Calculated properties

RPBE gives vanadium aluminum carbide MAX phase a bulk modulus K of 164 GPa. In experiments on it, the bulk modulus is 152 GPa (sound velocities).

DFT-PBE predicts that trirutile cobalt antimonate (remark: in its own antiferromagnetic order) has a net magnetization of 0.00 Bohr magnetons per atom.